First-principles data

[PBEsol on HSE06 geometries] zinc-blende SiGe, H interstitial defect next to Ga replacing Si, an ordered alloy, charge -1, spin 1/2, about Cs symmetry, nucleus: Ge with 4 Si at 2.39 to 2.40 Å, 5.81 Å from the atom with the most spin (remark: this charge is never the stable one; probably depends on the cell's size): net spin within the atom's Voronoi cell = 0.009 electrons
[PBEsol on HSE06 geometries] diamond cubic elemental silicon (Fd3̄m), Fe interstitial defect next to an Au substitutional, charge -1, spin 2, about Cs symmetry, nucleus: Si with 4 Si at 2.33 to 2.43 Å and 1 Fe at 2.41 Å, 2.41 Å from the atom with the most spin, mean of 2 alike (remark: the ground state is unsure; another electronic state than HSE06's; not a gapped ground state in this method): net spin within the atom's Voronoi cell = 0.089 electrons
[PBEsol on HSE06 geometries] 4H-SiC (P63mc), Mg on Si's site next to Si on C's site, 4H polytype, charge +3, spin 1/2, on the quasi-cubic site of C and the quasi-cubic site of Si, about Cs symmetry, nucleus: Si with 4 C at 1.86 to 1.89 Å, 2.86 Å from the atom with the most spin, mean of 3 alike: net spin within the atom's Voronoi cell = 0.017 electrons
[DD-PBE0 on HSE06 geometries] rutile SnO2 (P42/mnm), Cd on Sn's site, charge +1, spin 3/2, about C1 symmetry, nucleus: Sn with 6 O at 1.99 to 2.11 Å, 2.11 Å from the atom with the most spin: net spin within the atom's Voronoi cell = -0.007 electrons
[DD-PBE0 on HSE06 geometries] monoclinic ZrO2 (P21/c), Pd on Zr's site, charge +1, spin 1/2, about C1 symmetry, nucleus: Zr with 7 O at 2.04 to 2.30 Å, 4.78 Å from the atom with the most spin (remark: a lower, rearranged state exists): net spin within the atom's Voronoi cell = 0.001 electrons
[PBEsol on HSE06 geometries] zinc-blende gallium(III) arsenide, Ga on the As site next to As on the Ga site, charge +1, spin 1/2, about Cs symmetry, nucleus: Ga with 3 As at 2.43 to 2.48 Å and 1 Ga at 2.49 Å, 2.49 Å from the atom with the most spin, mean of 2 alike (remark: probably depends on the cell's size; sensitive to the k-mesh): net spin within the atom's Voronoi cell = 0.087 electrons
[PBEsol on HSE06 geometries] β-Si3N4 (P63/m), Mg on Si's site next to interstitial O, charge -1, spin 1/2, about Cs symmetry, nucleus: Si with 4 N at 1.72 to 1.75 Å, 2.76 Å from the atom with the most spin: net spin within the atom's Voronoi cell = 0.001 electrons
[r2SCAN on HSE06 geometries] zinc-blende indium(III) phosphide (F4̄3m), P-site vacancy next to C replacing P, charge +1, spin 1/2, about Cs symmetry, nucleus: In with 4 P at 2.55 to 2.58 Å, 4.1 Å from the atom with the most spin (remark: this charge is never the stable one): net spin within the atom's Voronoi cell = 0.008 electrons
[PBEsol on HSE06 geometries] HfZrO₄ (hafnium zirconate) (Pc), H interstitial defect next to W replacing Hf, polar orthorhombic phase, Hf and Zr in alternate (001) planes, charge 0, spin 1/2, about C1 symmetry, nucleus: Hf with 7 O at 2.04 to 2.28 Å, 3.82 Å from the atom with the most spin: net spin within the atom's Voronoi cell = 0.005 electrons
[DD-PBE0 on HSE06 geometries] hexagonal La2O3 (P-3m1), Co on La's site, charge +2, spin 3, about Cs symmetry, nucleus: Co with 4 O at 1.79 to 1.84 Å, part of the defect and with the most spin (remark: a lower, rearranged state exists): net spin within the atom's Voronoi cell = 3.222 electrons
[r2SCAN on HSE06 geometries] baddeleyite-type hafnium dioxide, Sn replacing Hf next to Sc replacing Hf, charge 0, spin 1/2, about C1 symmetry, nucleus: O with 3 Hf at 2.04 to 2.19 Å, 2.69 Å from the atom with the most spin: net spin within the atom's Voronoi cell = 0.076 electrons
[DD-PBE0 on HSE06 geometries] B1 magnesia, Fe replacing Mg, charge -1, spin 3/2, about D2h symmetry, nucleus: Fe with 6 O at 2.22 to 2.23 Å, part of the defect and with the most spin: net spin within the atom's Voronoi cell = 2.867 electrons
[r2SCAN on HSE06 geometries] zinc-blende gallium(III) phosphide (F4̄3m), Cu replacing Ga, charge -1, spin 1/2, about C1 symmetry, nucleus: Ga with 4 P at 2.36 to 2.38 Å, 3.75 Å from the atom with the most spin, mean of 2 alike: net spin within the atom's Voronoi cell = 0.017 electrons
[r2SCAN on HSE06 geometries] tetragonal strontium titanium oxide (I4/mcm), Ag replacing Ti, charge -1, spin 1, about C1 symmetry, nucleus: Ti with 6 O at 1.88 to 2.04 Å, 3.94 Å from the atom with the most spin (remark: some of the distortion may be the host's own): net spin within the atom's Voronoi cell = 0.021 electrons
[PBEsol on HSE06 geometries] wurtzite aluminium nitride (P6₃mc), Hf replacing Al next to Hf replacing Al, charge -1, spin 1/2, about Cs symmetry, nucleus: Hf with 5 N at 2.04 to 2.93 Å, part of the defect and with the most spin, mean of 2 alike: net spin within the atom's Voronoi cell = 0.248 electrons
[DD-PBE0 on HSE06 geometries] β-gallia, Tc replacing Ga, charge +1, spin 3/2, on the Ga site with 6 O at a mean 2.00 Å, about Cs symmetry, nucleus: Tc with 6 O at 1.97 to 2.05 Å, part of the defect and with the most spin: net spin within the atom's Voronoi cell = 2.436 electrons
[DD-PBE0 on HSE06 geometries] bixbyite indium sesquioxide, vanadium replacing In, charge +1, spin 1/2, on the In site with 6 O at a mean 2.19 Å, about C2 symmetry, nucleus: In with 6 O at 2.13 to 2.26 Å, 3.35 Å from the atom with the most spin, mean of 2 alike: net spin within the atom's Voronoi cell = 0.005 electrons
[DFT-HSE06] corundum (aluminium oxide), Y replacing Al next to Y replacing Al, charge +2, spin 1, about C1 symmetry, nucleus: Y with 8 O at 2.07 to 2.99 Å, part of the defect, 4.27 Å from the atom with the most spin: net spin within the atom's Voronoi cell = 0.015 electrons, site-projected net spin of s character (PAW sphere) = 0.003 electrons, l = 1 component of the spin population in the atom's PAW sphere = 0.026 electrons, atomic d spin population ρ_d (PAW sphere) = 0.016 electrons, N_f↑ − N_f↓ in the atom's PAW sphere = 0.006 electrons
[PBEsol on HSE06 geometries] rutile (titania), Mn replacing Ti, charge -2, spin 5/2, about D2h symmetry, nucleus: Mn with 6 O at 2.07 to 2.11 Å, part of the defect and with the most spin: net spin within the atom's Voronoi cell = 4.192 electrons
[PBEsol on HSE06 geometries] diamond-cubic germanium, Hg substitutional, at the measured lattice, charge -1, spin 1/2, about Cs symmetry, nucleus: Hg with 4 Ge at 2.50 to 2.59 Å, part of the defect, 2.59 Å from the atom with the most spin (remark: probably depends on the cell's size; sensitive to the k-mesh): net spin within the atom's Voronoi cell = 0.071 electrons
[r2SCAN on HSE06 geometries] diamond (carbon), H interstitial defect next to a Mg substitutional, charge +1, spin 1, about C3v symmetry, nucleus: C with 4 C at 1.50 to 1.55 Å, 2.34 Å from the atom with the most spin, mean of 3 alike: net spin within the atom's Voronoi cell = 0.025 electrons
[r2SCAN on HSE06 geometries] HfSiO₄ (hafnium orthosilicate) (I4₁/amd), P replacing Si next to B replacing Si, charge +1, spin 1/2, about Cs symmetry, nucleus: Hf with 8 O at 2.06 to 2.32 Å, 2.32 Å from the atom with the most spin: net spin within the atom's Voronoi cell = -0.007 electrons
[DFT-HSE06] cubic yttrium(III) oxide (Ia3̄), Sb replacing Y, charge -3, spin 1/2, on the Y site with 6 O at a mean 2.28 Å, about C2 symmetry, nucleus: Y with 6 O at 2.15 to 2.36 Å, 3.67 Å from the atom with the most spin, mean of 2 alike (remark: this charge is never the stable one): net spin within the atom's Voronoi cell = 0.005 electrons, site-projected net spin of s character (PAW sphere) = 0.001 electrons, l = 1 component of the spin population in the atom's PAW sphere = 0.004 electrons, atomic d spin population ρ_d (PAW sphere) = 0.006 electrons, N_f↑ − N_f↓ in the atom's PAW sphere = 0.001 electrons